Calculated properties

Within r2SCAN+rVV10, a surface Ti atom (bonded to 9 Ti, and to N of the adsorbate; level with the adsorbate-free surface's top heavy atom; one of 2 alike) beside the adsorbed product of the step NH3 → NH2* + H* (NH3 dissociates at a bond to H) on clean Ti(0001) surface (adsorbate coverage of 0.84 per nm²) (remark: the product may have lower forms) is found to have a shortest bond length Ti-Ti of 2.78 Å, a longest bond length Ti-Ti of 3.00 Å and a bond length Ti-N (to the adsorbate) of 2.24 Å.